First-principles data

Crystal	Symmetry	Case	Functional	Theoretical E$_{gap}$ [eV]
C$_{3}$H$_{6}$N$_{8}$O$_{6}$	P$\bar{1}$	at p = 1 GPa	HSE06+D3(BJ)	3.2
LiLu$_{2}$NbO$_{6}$	P2$_{1}$/c	+0.8% (010) biaxial strain	HSE	5.2
Cs$_{2}$K$_{2}$Zn$_{4}$Sb$_{3}$P	Cm	uniaxial strain ε = +2.4% along [001]	r²SCAN	0.2
IrN2	Pnnm	-	HSE	0.0